Computed values

We ran r2SCAN+rVV10 on K(110)/Pt$_{2}$Si(100) and found that its work of separation (WoS) is 1.56 J m⁻², its work of adhesion (limited to the metal's work of cohesion) is 0.26 J m⁻², its contact angle is 0 degrees and its interface spacing is 2.18 angstrom.

We ran r2SCAN with HSE06 band edges on a W/ZnSe(110) Schottky contact (remark: this method failed a lab check: a barrier's change between two contacts on one III–V crystal; this method failed a lab check: a barrier's change between two nitrides or other such compounds on Si or Ge) and found that its Schottky barrier Φ$_{n}$ is 0.65 eV and its Schottky barrier Φ$_{p}$ is 1.64 eV.

When Rh(111)/CaZrO$_{3}$(001) is calculated with r2SCAN+rVV10 (remark: this method failed a lab check: a work of adhesion's change between two substrates), the work of separation (WoS) is 1.57 J m⁻², the work of adhesion (limited to the metal's work of cohesion) is 1.57 J m⁻² and the contact angle is 114 degrees.

When a LaIr$_{5}$/AlN(000$\bar{1}$) Schottky contact is calculated with r2SCAN with HSE06 band edges (remark: this method failed its lab check), the Schottky barrier Φ$_{n}$ is 2.87 eV and the Schottky barrier Φ$_{p}$ is 2.74 eV.

When P63/mmc PtSb(10-10) on Fm-3m Na2O(111) is calculated with r2SCAN+rVV10 with HSE06 band edges (remark: this method failed a lab check: a barrier's change between two metals on one substrate), the Schottky barrier Φ$_{n}$ is 2.08 eV and the Schottky barrier Φ$_{p}$ is 1.51 eV.

We ran r2SCAN+rVV10 on a TeO$_{2}$(110)/CoSi$_{2}$(111) stack, which rearranged (remark: this method missed its lab check) and found that its film material's bulk k-value (static, out-of-plane) is 21.1 and its bulk ε$_{∞}$,zz of the film material (z along the film normal) is 5.02.

We ran r²SCAN on a BeCu/GaN(000$\bar{1}$) Schottky contact and found that its interfacial energy σ is 0.25 J m⁻².

When C2/m TaSb2(001) on Cmcm ScGe(111) is calculated with r2SCAN+rVV10, the work of interfacial separation is 2.53 J m⁻², the minimum interfacial distance is 2.59 angstrom and the contact potential difference Φ(film) − Φ(substrate) is -0.38 eV.

When Fm-3m TaN(100) on Fm-3m VN(100) is calculated with r2SCAN+rVV10, the work of interfacial separation is 2.20 J m⁻², the minimum interfacial distance is 2.10 angstrom and the contact potential difference Φ(film) − Φ(substrate) is -0.80 eV.

We ran r²SCAN on platinum replacing nickel at the NiSi$_{0.5}$Ge$_{0.5}$(010)-on-Si$_{0.5}$Ge$_{0.5}$(001) interface (sheet concentration of 1.62×10¹⁴ atoms/cm²) (remark: an idealized interface; this method failed its lab check) and found that its segregation energy from bulk NiSi$_{0.5}$Ge$_{0.5}$ is -0.37 eV and its change in n-type Schottky barrier height (doped − undoped) is -0.03 eV.

When a hexagonal CdSe(11$\bar{2}$0)/GdTaO$_{4}$(010) stack is calculated with r2SCAN+rVV10, the work of interfacial separation is 0.59 J m⁻², the minimum interfacial distance is 2.35 angstrom and the potential step due to the interface dipole is 0.17 eV.

We ran r2SCAN+rVV10 with HSE06 band edges on Ga(010)/rutile-type SiO$_{2}$(100) and found that its Schottky barrier Φ$_{n}$ is 2.40 eV.

We ran r2SCAN+rVV10 with HSE06 band edges on F-43m BeSe(110) on F-43m AlAs(110) and found that its valence band step from the substrate to the film is -0.60 eV and its conduction band step from the substrate to the film is 0.75 eV.

We ran r2SCAN with HSE06 band edges on a PdSi/InAlAs$_{2}$(110) Schottky contact (remark: this method failed a lab check: a barrier's change between two contacts on one III–V crystal; this method failed a lab check: a barrier's change between two nitrides or other such compounds on Si or Ge) and found that its Schottky barrier Φ$_{n}$ is 0.62 eV and its Schottky barrier Φ$_{p}$ is 0.74 eV.

When a Ni$_{2}$In$_{3}$(01$\bar{1}$1)/Ba$_{2}$OTe(001) stack is calculated with r2SCAN+rVV10 (remark: this method failed a lab check: work of separation), the work of interfacial separation is 0.57 J m⁻².

We ran r2SCAN+rVV10 on P63/mmc LaSeF(0001) on R-3m Bi2Se3(0001) and found that its work of interfacial separation is 0.25 J m⁻², its minimum interfacial distance is 3.06 angstrom and its potential step due to the interface dipole is -0.43 eV.

When Re(0001)/Nb$_{2}$O$_{5}$(110) is calculated with r2SCAN+rVV10 with HSE06 band edges, the Schottky barrier Φ$_{n}$ is 0.69 eV.

When a Sb$_{2}$Te(0001)/YOF(0001) stack is calculated with r2SCAN+rVV10, the minimum interfacial distance is 3.17 angstrom and the potential step due to the interface dipole is 0.15 eV.

When Ta5Si3 on Si(001), with segregated Sr is calculated with r2SCAN with HSE06 band edges (remark: this method failed its lab check), the Schottky barrier Φ$_{n}$ is 0.34 eV and the Schottky barrier Φ$_{p}$ is 0.78 eV.

When AlBe/a-HfO$_{2}$ is calculated with r2SCAN with HSE06 band edges (remark: a learned potential made the glass; doubtful), the Schottky barrier Φ$_{p}$ is 4.342 eV.

When SnS on In2Se3-down is calculated with r2SCAN+rVV10, the interface binding energy is 15.03 meV/Å², the interlayer separation is 3.415 angstrom and the interface dipole barrier is 0.005 eV.

We ran HSE06 with spin–orbit coupling on a HgMgS (Hg fraction 0.3125)/ZnSTe (Te fraction 0.4375) heterostructure (substrate: GaAs(001)) and found that its conduction band step from the first layer to the second layer is 0.845 eV, its valence band step from the second layer to the first layer is -1.240 eV, its theoretical bandgap of the first layer is 2.594 eV and its theoretical bandgap of the second layer is 2.200 eV.

When Al3Sc(111) on Ti-ended PbTiO3(100) (tetragonal perovskite structure) is calculated with r2SCAN+rVV10 (remark: this method failed its lab check), the work of separation (WoS) is 1.34 J m⁻², the work of adhesion (limited to the metal's work of cohesion) is 1.34 J m⁻² and the contact angle is 96 degrees.

When CuPd(110)/MoO$_{2}$($\bar{1}$01) is calculated with r2SCAN+rVV10, the work of separation (WoS) is 1.33 J m⁻², the work of adhesion (limited to the metal's work of cohesion) is 1.33 J m⁻², the contact angle is 109 degrees and the interface spacing is 1.66 angstrom.